Calculated properties

[r2SCAN meta-GGA] Mg-Ag-Bi compound Mg2AgBi (space group P4/mmm, tetragonal): ΔE_f = -0.11 eV/atom
[r²SCAN+rVV10] C6H8ClCuN2 (space group C2/c, monoclinic): ΔE_f = -0.14 eV/atom
[r2SCAN meta-GGA] potassium scandium zirconium sulfide (K3Sc3ZrS8) (space group R-3m, rhombohedral): ΔE_f = -2.01 eV/atom
[r2SCAN meta-GGA] Mg-Ag-Zn compound MgAg2Zn4 (space group Cm, monoclinic): ΔE_f = -0.04 eV/atom
[r²SCAN+U] RaCoTeO6 (space group C2): ΔE_f = -1.67 eV/atom
[r2SCAN meta-GGA] HfCo4Ge2 (space group P42/mnm): ΔE_f = -0.25 eV/atom
[r2SCAN meta-GGA] Ta-Nb compound Ta10Nb3 (space group P-1, triclinic): ΔE_f = 0.00 eV/atom
[r2SCAN meta-GGA] barium silver arsenide (Ba8Ag2As) (space group Cm, monoclinic): ΔE_f = -0.34 eV/atom
[r2SCAN meta-GGA] La-Sc-Mg compound LaScMg4 (space group F-43m, cubic): ΔE_f = -0.06 eV/atom
[r2SCAN meta-GGA] Y3Au2Al3 (space group P-62m): ΔE_f = -0.66 eV/atom
[r²SCAN+rVV10] titanium telluride (Ti3Te5) (space group P-1, triclinic): ΔE_f = -0.85 eV/atom
[r2SCAN meta-GGA] lithium lead cerium selenide (Li2PbCeSe4) (space group P2/m, monoclinic): ΔE_f = -1.38 eV/atom